mBEEF run on ordered InAs₀.₅Sb₀.₅ (space group Cm, no. 8) (remark: doubtful: it includes the strain energy of another functional's geometry) finished: total energy with respect to the Pmc21-ordered phase = 9.936 meV per atom
DFT (r2SCAN) run on ordered Mg₀.₅Cd₀.₅Te (space group P1, no. 1), Cm ordering, 58% unlike pairs finished: total energy with respect to the Pmc21-ordered phase = -0.052 meV per atom